First-principles data

Crystal	Case	Method	Remark	Polarization P from ionic displacements and formal charges [μC/cm2]
Al-substituted rutile TiO₂ with interstitial hydrogen (8-f.u. supercell, 1 Al_Ti, 1 H_i)	lowest arrangement found, (110) film clamped to the lattice of RuO2, space group P1, the ideal rutile cell's axes a ≤ b	LDA	not checked against measurements; the cell is polar, so this may be a frozen ferroelectric's response; undoped rutile TiO2 comes out much too soft; includes local shifts around the defects	21.6
TiO₂/HfO₂ superlattice (rutile phase, (100) stacking)	2 and 1 cation planes in turn, stress-free, space group Pnn2, the ideal rutile cell's axes	LDA	not checked against measurements; the rutile cell can't hold a distortion that may lower it; the cell is polar, so this may be a frozen ferroelectric's response; undoped rutile TiO2 comes out much too soft	17.2
perovskite SrTiO3	(110) film clamped to the lattice of SrRuO3, space group Cc, pseudocubic axes a ≤ b	PBEsol	not checked against measurements; functionals disagree on how polar it is; the cell is polar, so this may be a frozen ferroelectric's response; omits the quantum motion that keeps real SrTiO3 non-polar	14.3
rutile TiO2 with 1 In for Ti and 1 interstitial Li in 8 formula units	lowest arrangement found, stress-free, space group P1, the ideal rutile cell's axes a ≤ b	LDA	not checked against measurements; functionals disagree on how polar it is; the cell is polar, so this may be a frozen ferroelectric's response; undoped rutile TiO2 comes out much too soft; includes local shifts around the defects	3.5